Calculated properties

bare β-Ga2O3(010), reaction Ga* + CH3SH(g) → Ga(SCH3)* + H* (on O) at a top Ga atom (originally bonded to 3 O), 1.37 nm² cell; r²SCAN+rVV10 (remark: not checked against measurements; the surface is metastable, as it has a lower form); reaction energy of the ligand's uptake: -3.32 eV
Cu(111) with an adatom, reaction CuCl2* + PMe3(g) → CuCl2(PMe3)* at the added Cu atom (originally bonded to 3 Cu), 1.37 nm² cell; r²SCAN+rVV10 (remark: not checked against measurements; a ligand lies nearer to the terrace than to the adatom; a state may be metastable); reaction energy of the ligand's uptake: -1.76 eV
clean w-ZnO(10-10), reaction ZnCl2* + CH3CN(g) → ZnCl2(CH3CN)* at a top Zn atom (originally bonded to 3 O), 1.34 nm² cell; r²SCAN+rVV10 (remark: not checked against measurements; a state may be metastable); reaction energy of the ligand's uptake: -0.81 eV
fluorinated α-phase Al₂O₃(0001) with 10.2 F per square nanometre, reaction Al* + F* + HI(g) → AlI* + HF(g) at a top Al atom (originally bonded to 3 F and 3 O), in a rebuilt form of the surface, 1.37 nm² cell; rev-vdW-DF2//r²SCAN+rVV10 (remark: not checked against measurements; the starting site has a lower form; the surface has many rebuilt forms, and lower ones may exist); reaction energy of the ligand's uptake: 0.29 eV
HfF₄ surface with (100) orientation, reaction Hf(C2H5)2* + F* + C2H6(g) → Hf(C2H5)3* + HF(g) at a top Hf atom (originally bonded to 6 F), 1.52 nm² cell; rev-vdW-DF2//r²SCAN+rVV10 (remark: not checked against measurements); reaction energy of the ligand's uptake: 3.01 eV
F-covered monoclinic HfO₂(-111), 18.3 F atoms/nm², reaction Hf* + NH3(g) → Hf(NH3)* at a top Hf atom (originally bonded to already come out onto the surface, 6.3 Å from its site, and has 6 F), in a rebuilt form of the surface, 1.31 nm² cell; rev-vdW-DF2//r²SCAN+rVV10 (remark: not checked against measurements; the surface has many rebuilt forms, and lower ones may exist; the surface is metastable, as it has a lower form); reaction energy of the ligand's uptake: -1.24 eV
HfF₄ surface with (100) orientation, reaction Hf* + pyridine(g) → Hf(py)* (py = pyridine) at a top Hf atom (originally bonded to 6 F), 1.52 nm² cell; r²SCAN+rVV10 (remark: not checked against measurements); reaction energy of the ligand's uptake: -1.93 eV
α-AlF₃ (01-12) surface with one additional AlF₃ unit on it, reaction Al(hfac)2* + F* + Hhfac(g) → Al(hfac)3* + HF(g) at the added Al atom (originally bonded to 5 F), 1.92 nm² cell; HSE06-D3(BJ)//r²SCAN+rVV10 (remark: not checked against measurements; a state may be metastable; crowded by its periodic images); reaction energy of the ligand's uptake: 0.09 eV